Simulation summary

Compound  Symmetry  System  Theory  Remark  a_iso(²⁷Al) [MHz]  Axial part b of the aluminum-27 hyperfine interaction (A∥ = A_iso + 2b) [MHz]
wurtzite AlN  P63mc, hexagonal  yttrium–germanium defect pair (YAl–GeAl), charge 0, spin 1/2, about C1 symmetry, nucleus: Al with 4 N at 1.83 to 1.91 Å, 3.19 Å from the atom with the most spin  PBEsol on HSE06 geometries  this charge is never the stable one; the isotropic part lacks core polarization  14.7  1.25
α-Al2O3  R-3c, rhombohedral  germanium–carbon defect pair (GeAl–CAl), charge +1, spin 1/2, about C3 symmetry, nucleus: Al with 6 O at 1.79 to 2.16 Å, 3.14 Å from the atom with the most spin, mean of 3 alike  hybrid DFT (HSE06)  the isotropic part lacks core polarization  15.2  1.45
alpha-quartz SiO2  P3221  Al on Si's site next to interstitial Li, charge -1, spin 1/2, about C1 symmetry, nucleus: Al with 4 O at 1.70 to 1.76 Å and 1 Li at 2.56 Å, part of the defect, 5.06 Å from the atom with the most spin  PBEsol on HSE06 geometries  this charge is never the stable one; the isotropic part lacks core polarization  0.74  0.16
B1 MgO  -  titanium–aluminum defect pair (TiMg–AlMg), charge +1, spin 1, about C2v symmetry, nucleus: Al with 6 O at 1.95 to 1.97 Å, part of the defect, 3.0 Å from the atom with the most spin  r2SCAN on HSE06 geometries  the isotropic part lacks core polarization  13.3  0.62
hexagonal La2O3  P-3m1, trigonal  vacancy–aluminum defect pair (VO–AlLa), charge -1, spin 1/2, on the O site with 4 La at a mean 2.39 Å, about Cs symmetry, nucleus: Al with 3 O at 1.84 to 1.86 Å, part of the defect, 3.93 Å from the atom with the most spin  DD-PBE0 on HSE06 geometries  the isotropic part lacks core polarization  4.50  0.73